HSE06 with spin–orbit coupling gives electrons in ScF3 (Pm-3m) an absolute Seebeck coefficient S(T = 600 K) at doping level N = 1e+18 cm⁻³ of -810 μV K⁻¹, an absolute Seebeck coefficient S(T = 600 K) at doping level N = 1e+19 cm⁻³ of -611 μV K⁻¹, an absolute Seebeck coefficient S(T = 600 K) at doping level N = 1e+20 cm⁻³ of -413 μV K⁻¹ and an absolute Seebeck coefficient S(T = 600 K) at doping level N = 1e+21 cm⁻³ of -217 μV K⁻¹.
r²SCAN with spin–orbit coupling gives p-type carriers in ZnCu2SiTe3S (Cm, No. 8) (remark: The undoped crystal's own electrons and holes change the coefficient by 10 μV/K or more up to 10¹⁸ per cm³ at 600 K and up to 10¹⁹ at 900 K, and the second set's often at heavier doping and lower temperature too. Those values, of which some even have their sign reversed, hang on the gap, and on giving electrons and holes the same relaxation time. r2SCAN usually makes a gap too narrow. HSE06 gives these bands a gap of 1.02 eV) an absolute Seebeck coefficient S(T = 600 K) at doping level N = 1e+18 cm⁻³ of 484 μV K⁻¹, an absolute Seebeck coefficient S(T = 600 K) at doping level N = 1e+19 cm⁻³ of 359 μV K⁻¹, an absolute Seebeck coefficient S(T = 600 K) at doping level N = 1e+20 cm⁻³ of 200 μV K⁻¹ and an absolute Seebeck coefficient S(T = 600 K) at doping level N = 1e+21 cm⁻³ of 105 μV K⁻¹.
HSE06 with spin–orbit coupling gives p-type carriers in Al2Zn3Te6 (R3, No. 146) an absolute Seebeck coefficient S(T = 600 K) at doping level N = 1e+18 cm⁻³ of 597 μV K⁻¹, an absolute Seebeck coefficient S(T = 600 K) at doping level N = 1e+19 cm⁻³ of 399 μV K⁻¹, an absolute Seebeck coefficient S(T = 600 K) at doping level N = 1e+20 cm⁻³ of 207 μV K⁻¹ and an absolute Seebeck coefficient S(T = 600 K) at doping level N = 1e+21 cm⁻³ of 62 μV K⁻¹.
r²SCAN with spin–orbit coupling predicts that p-type carriers in paralstonite BaCaC2O6 has an absolute Seebeck coefficient S(T = 600 K) at doping level N = 1e+18 cm⁻³ of 758 μV K⁻¹, an absolute Seebeck coefficient S(T = 600 K) at doping level N = 1e+19 cm⁻³ of 559 μV K⁻¹, an absolute Seebeck coefficient S(T = 600 K) at doping level N = 1e+20 cm⁻³ of 361 μV K⁻¹ and an absolute Seebeck coefficient S(T = 600 K) at doping level N = 1e+21 cm⁻³ of 162 μV K⁻¹.